{"formula": "MoAgPt", "sg": "I4mm, tetragonal", "case": "at the lattice parameters of MoRhPt", "xc": "PBEsol", "remark": "doubtful", "Drude plasma energy (along c) [eV]": 4.676}
{"formula": "SrLa2TiO6", "sg": "C2/m", "xc": "vdW-DF2", "remark": "doubtful: it includes the strain energy of another functional's geometry", "formation energy [eV per atom]": -3.6}
{"formula": "ScPtPdZn", "sg": "I-4m2", "xc": "r2SCAN", "density of states within about 0.2 eV of the Fermi level [states/eV per atom]": 0.344, "mean Fermi velocity [10⁵ m/s]": 6.236}
{"formula": "Os3Al", "sg": "Fm-3m, cubic", "xc": "HSE06", "lowest optical phonon at the zone centre (negative if imaginary) [cm⁻¹]": 173.8}
{"formula": "Pt5Ag4", "sg": "I4/mmm", "xc": "HISS", "volume [Å³ per atom]": 16}
{"formula": "ordered Mg0.4Cd0.6S0.8Te0.2", "sg": "R3m, rhombohedral", "xc": "HSE06", "mean electron effective mass [electron masses]": 0.20}
{"formula": "B3PSb2", "sg": "P3m1, trigonal", "xc": "PBEsol", "volume [Å³ per atom]": 16}
{"formula": "Ca4AsTe2Cl", "sg": "I4/mmm, tetragonal", "xc": "PET-MAD-S 1.6 (machine-learned potential)", "lowest optical phonon at the zone centre (negative if imaginary) [cm⁻¹]": 23.89}
{"formula": "Rh2ZnIn", "sg": "P4/mmm, tetragonal", "case": "under biaxial strain of +2% in the (110) plane", "xc": "HISS", "volume [Å³ per atom]": 15}
{"formula": "B3N2P", "sg": "Imm2, orthorhombic", "case": "under biaxial strain of -1% in the (100) plane", "xc": "HSE06", "calculated smallest direct gap [eV]": 1.733}
{"formula": "ordered AlP0.875As0.125", "sg": "R3m, rhombohedral", "xc": "PET-OMAD-S (machine-learned potential)", "lowest optical phonon at the zone centre (negative if imaginary) [cm⁻¹]": 44.20, "mean lattice thermal conductivity at 300 K [W/(m K)]": 43.45, "lattice thermal conductivity across the c axis at 300 K [W/(m K)]": 51.39, "lattice thermal conductivity along the c axis at 300 K [W/(m K)]": 27.57, "mean lattice thermal conductivity at 300 K with a single isotope of each element [W/(m K)]": 43.45}
{"formula": "Li2ZnIn2Se4S", "sg": "Cm, monoclinic", "xc": "PBEsol", "volume [Å³ per atom]": 24}
{"formula": "TiVC2", "sg": "P4/mmm", "xc": "PBEsol", "density of states within about 0.4 eV of the Fermi level [states/eV per atom]": 0.411, "shear modulus (Hill average) [GPa]": 210.0, "Young's modulus (Hill average) [GPa]": 509.1, "highest zone-centre vibration of the computed cell [cm⁻¹]": 696.5, "energy of mixing from TiC and VC in the Fm-3m structure [meV/atom]": 11.48, "Poisson's ratio (Hill average)": 0.212}
{"formula": "trigonal Se", "sg": "P3121", "case": "-2.25% biaxial strain in the (10-10) plane", "xc": "rVV10", "energy relative to the unstrained cell [meV/atom]": 4.664, "mean in-plane stress, positive in tension [GPa]": -1.226}
{"formula": "ordered Sc0.5Al0.5N", "sg": "I41/amd, tetragonal", "case": "under biaxial strain of -1.5% in the (110) plane", "xc": "PET-OMat-S (machine-learned potential)", "volume [Å³ per atom]": 10}
{"formula": "Zr2AlN", "sg": "R-3m", "xc": "PBEsol", "remark": "without LO-TO splitting", "highest zone-center phonon frequency [cm⁻¹]": 530}
{"formula": "Ru2PdAl3", "sg": "Cmmm, orthorhombic", "xc": "PBEsol+DMFT", "calculated band gap [eV]": 0.0}
{"formula": "CaTaNO2", "sg": "P4mm, tetragonal", "xc": "LDA", "volume [Å³ per atom]": 13}
{"formula": "OsHBr6", "sg": "C2/m", "xc": "LDA", "net magnetic moment [μB per atom]": 0.0}
{"formula": "ordered In0.5Ga0.5S", "sg": "I4/mcm, tetragonal", "case": "at the lattice parameters of InAlS2", "xc": "PBEsol", "mean distance to the nearest neighbour [Å]": 2.440, "mean distance from the Ga site to its 4 nearest neighbours [Å]": 2.283}
{"formula": "LiInTe2", "sg": "P-3m1, trigonal", "case": "at 6 gigapascals", "xc": "PBE0+SOC", "calculated smallest direct gap [eV]": 2.249, "measured": "LiInTe2 (chalcopyrite, I-42d) at ambient pressure: band gap 1.46 eV"}
{"formula": "Ti2SiGe", "sg": "Pm", "xc": "LDA", "calculated band gap [eV]": 0.0}
{"formula": "ordered ZnSe0.5Te0.5", "sg": "R-3m, rhombohedral", "xc": "PET-OMAD-S (machine-learned potential)", "volume [Å³ per atom]": 20}
{"formula": "Al5PSb4", "sg": "R3m", "case": "at 3 GPa", "xc": "r2SCAN", "change in volume [%]": -4.437}